Computed values

Mo3ReS5Se3 (space group Pm) was studied in rev-vdW-DF2, where its mean distance from Se to its 3 nearest neighbours equals 2.533 Å.
YCo2B2 (space group I4/mmm) was studied in PBEsol, where its density of states within about 0.4 eV of the Fermi level equals 0.380 states/eV per atom.